Computed values

crystal, functional, remark, length of the breaking Ti-C bond in the transition state [Å], "dTS(C-H), forming bond [Å]", "imaginary frequency of the transition state (magnitude, rigid slab) [cm^-1]", net Bader charge of the adsorbate at the transition state [e], ZPE difference between transition state and initial state [eV]
the reaction Ti(CH3)Cl3* + H* → TiCl3* + CH4* on Si-terminated C49-TiSi2(021) (axes a < c < b), rev-vdW-DF2, DFT didn't follow the whole path, 2.21, 1.55, 926, -0.82, 0.00
reaction TiCp2* + H* → Ti(Cp)* + CpH* on Al-terminated Al3Ti(110), rev-vdW-DF2, "a lower path, on which other bonds change too, may exist; the barrier may be far too high, as the path may not begin at the reactant's lowest pose; the path may not begin at the reactant's pose; DFT didn't follow the whole path", 2.41, 2.69, 97, -0.74, 0.03